{"compound": "isolated neutral La–Pb diatomic system", "system": "lowest-lying state found, unrestricted orbitals", "method": "scalar-relativistic r2SCAN", "expectation value of S² (0.9 Å apart)": 8.76, "expectation value of S² (1 Å apart)": 1.29, "expectation value of S² (1.1 Å apart)": 0.75, "expectation value of S² (1.2 Å apart)": 0.75, "expectation value of S² (1.3 Å apart)": 0.76, "expectation value of S² (1.4 Å apart)": 0.76}